Bi_W substitutional defect in amorphous W₅₀Si₂₀N₃₀ (averaged over the different sites) was studied in PBEsol on r2SCAN geometries (remark: not checked against measurements; a learned potential made the glass; other atoms move most in some hops; some hops differ from the host atom's; only 1 site gave a value; sites were chosen for an easy hop of the host's atom), where its excess activation energy of vacancy-mediated hopping over W's own (hop barrier difference less vacancy binding) equals -2.95 eV.